Simulation summary

crystal & space group & method & remark & result \\
\hline
Cu$_{3}$O$_{12}$Pd$_{4}$Sr & Im$\bar{3}$, cubic & r2SCAN & metallic, and in good metals electrons carry most of the heat & B/G 3.44; v$_{l}$ 6.35 km/s; shear-wave speed c$_{s}$ 2.91 km/s; average sound velocity 3.28 km/s; T$_{Debye}$ 445 K; κ$_{ph}$,min 1.4 W/mK \\
Ba$_{2}$MgP$_{2}$ & Ibam, orthorhombic & r2SCAN+rVV10 shifted to the HSE06 gap & - & refractive index n$_{a}$ at 589 nm 3.07; refractive index n$_{b}$ at 589 nm 3.20; real part of the refractive index for E ∥ c at 589 nm 3.22 \\
Ag$_{3}$Al$_{4}$Y$_{2}$Zn & P$\bar{4}$m2, tetragonal & r2SCAN & - & lightness (L*) 72; colour parameter a* 2; CIELAB b* -6; metric chroma C*$_{ab}$ 6 \\
BiCuSe2 & Pnma & r2SCAN with spin–orbit coupling & - & valence-band spin splitting Δ$_{v}$ 0.00 meV; VB spin-splitting coefficient α 0.00 eV Å; conduction-band spin splitting 0.00 meV; conduction-band spin-splitting coefficient α 0.00 eV Å \\